Simulation summary

Mo3WO12 (Im-3m) by DFT (PBE) → ΔEf -1.92 eV atom⁻¹
HfSn3O8 (Pmmm, #47), vanadium replacing Sn (site 2 of 3), 1 in every 6 substituted by DFT (PBE) (remark: doubtful: it includes the strain energy of another functional's geometry) → energy of substitution -2.02 eV
Ge3Si3N8 (R-3m, #166) by DFT (PBE) → length of lattice vector a 5.695 Å, lattice parameter c 13.95 Å
SbTaS2Se2 (P-6m2), neutral Sb-on-Se antisite, 24-atom cell by rev-vdW-DF2 → density of states within about 0.4 eV of the Fermi energy 0.316 states/eV per atom
zinc-blende cadmium(II) oxide (110) surface, 9.0 Å thick layer by r2SCAN meta-GGA (remark: doubtful: it includes the strain energy of another functional's geometry) → surface formation energy 0.94 J m-2 [measured: CdO (Fm-3m): mean surface energy 0.5 J/m² (rough surface enthalpy from heat of dissolution of powder, heat of solution calorimetry)]
Cd3Hg3S2Se4 (P3m1), neutral Hg vacancy (site 1 of 3), 36-atom cell by DFT-LDA (remark: doubtful: the moment doesn't fit the electron count, so bands are partly filled on this k-mesh) → total magnetization of the cell 0.877 Bohr magnetons, largest atomic spin magnetic moment 0.160 Bohr magnetons
Ti4HgPbC2 (P-6m2, #187) by DFT (PBEsol) (remark: without LO-TO splitting) → highest optical phonon frequency at Γ 630 cm^-1
InGa3S4, sheet by HSE06@PBE → calculated electronic band gap 3.16 eV
orthorhombic GeS (Pnma), sheet, 2 layers by rev-vdW-DF2 → average distance from each atom to its closest neighbor 2.436 Å, out-of-plane distance between the outermost atoms 7.880 Å, mean interlayer distance 5.252 Å
Hg2ZnTe3 (010) surface (Imm2, #44), 6.9 Å thick layer by r2SCAN meta-GGA → calculated electronic band gap 1.29 eV
rock-salt zirconium mononitride (001) surface, 13.8 Å thick layer by DFT-LDA (remark: doubtful: it includes the strain energy of another functional's geometry) → surface formation energy 1.80 J m-2
HfZr (P-6m2), Na substituting for Zr, 1 in 18 by r2SCAN meta-GGA → density of states within about 0.4 eV of the Fermi energy 0.864 states/eV per atom
tetraindium tritelluride (In4Te3) (R-3m, #166), neutral In vacancy defect (Vac_In) (next to 3 In and 3 Te), 28-site supercell by r2SCAN+D4 → density of states within about 0.4 eV of the Fermi energy 0.405 states/eV per atom
B1 hafnium mononitride (001) surface, 15.9 Å thick layer by optB88-vdW (remark: doubtful: it includes the strain energy of another functional's geometry) → surface formation energy 1.87 J m-2
double hexagonal close-packed lanthanum (0001) surface, 6.1 Å thick layer by DFT (PBE) → calculated electronic band gap 0.00 eV [measured: bulk La (P63/mmc): band gap 0 eV (a metal, no gap)]
PbSiGe2 (R3m, #160) by DFT (PBE) → density of states within about 0.2 eV of the Fermi energy 0.163 states/eV per atom, mean Fermi velocity ⟨vF⟩ 6.118 10⁵ m/s
germanium (Ge) (Cmcm, #63), (001) facet, 19.8-Å-thick slab passivated with hydrogen by HSE06@PBE (remark: doubtful: the step to a band edge, which was taken from another method's bands, may not hold here) → calculated smallest direct gap 0.808 eV
orthorhombic barium chloride (010) surface, 9.4 Å thick layer by DFT (PBE) → conduction band minimum below the vacuum level 1.80 eV
Sc2YInO6 (R3, #146) by DFT (PBEsol) → K0 168 GPa
bcc tantalum metal by r2SCAN meta-GGA → density of states within about 0.4 eV of the Fermi energy 1.242 states/eV per atom
GeSi5N8 (Pm, #6), neutral N self-interstitial (N_i), 28-site supercell by DFT (PBE) (remark: doubtful) → largest atomic spin magnetic moment 0.550 Bohr magnetons
WNbS4, sheet by DFT-LDA → work function 6.19 eV
cubic K3Bi (Fm-3m) by r2SCAN meta-GGA → ΔEf -0.50 eV atom⁻¹ [measured: K3Bi (P63/mmc): formation enthalpy -226.4 kJ/mol, or -0.5866 eV/atom]
yttrium orthoaluminate (YAlO3) (Imma, #74), neutral Y vacancy defect (Vac_Y), 40-site supercell by DFT (PBEsol) → mean outward displacement of first-shell atoms from the defect site 0.160 Å, largest atomic shift in the host crystal 0.171 Å